DFT results

Compound	Case	Theory	Remark	Result
gas-phase reaction AlH2(dmap) → AlH(CH3N(CH3)CH2CH(CH2)O) + H2	dmap: 1-dimethylamino-2-propoxide	ωB97M-V//PBE0-D3(BJ)	this method missed its lab check on main-group barriers	one-step enthalpy of activation, 298 K 256.8 kJ/mol
gas-phase reaction Zr(MeCp)2Me(OMe) + H2O → Zr(MeCp)2Me(OH) + MeOH	-	CCSD(T)//PBE0-D3(BJ)	not checked against measurements; the saddle lies below the separated products; the barrier from the reactants' complex may be much higher	one-step barrier height in enthalpy at 298 K with respect to the free reactants 10.4 kJ/mol
gas-phase reaction WHCl3 → WCl2 + HCl	-	ωB97M-V//PBE0-D3(BJ)	not checked against measurements; spin-contaminated; the products need a change of spin	Δ‡H at 298 K (one step) 294.6 kJ/mol; ΔG^‡ for one step at 298 K, 1 bar 288 kJ/mol; ΔG^‡ for one step at 500 K, 1 bar 284 kJ/mol; ΔG^‡ for one step at 700 K, 1 bar 280 kJ/mol
gas-phase reaction SiH3OCH(CH3)2 → SiHOCH(CH3)2 + H2	-	r2SCAN+rVV10//PBE0-D3(BJ)	the same calculation in ωB97M-V missed its lab check on main-group barriers	one-step enthalpy of activation, 298 K 244.1 kJ/mol
gas-phase reaction Sn(OEt)2 → Sn(OH)(OEt) + C2H4	-	r2SCAN-D4//PBE0-D3(BJ)	not checked against measurements	Δ‡H at 298 K (one step) 242.8 kJ/mol
gas-phase reaction Al(N(CH3)2)2I → AlH(N(CH3)2)I + CH3NCH2	-	PBE0-D3(BJ)	the same calculation in ωB97M-V missed its lab check on main-group barriers; the saddle lies below the separated products	one-step enthalpy of activation, 298 K 166.9 kJ/mol; one-step entropy of activation (298 K, 1 bar) 8 J/(mol K)
gas-phase reaction TeMe2 + H2O → TeMe(OH) + CH4	-	PBE0-D3(BJ)	not checked against measurements; the barrier from the reactants' complex may be much higher	one-step barrier height in enthalpy at 298 K with respect to the free reactants 240.9 kJ/mol; entropy of the transition state relative to the separated reactants at 298 K and 1 bar, single step -146 J/(mol K)
bimolecular gas-phase exchange SiH2Cl2 + Al(CH3)3 → SiHCl2CH3 + AlH(CH3)2	-	CCSD(T)//ωB97X-D3(BJ)	not checked against measurements	H(TS) − H(separated reactants) at 298 K on the singlet (S = 0) surface 67.3 kJ/mol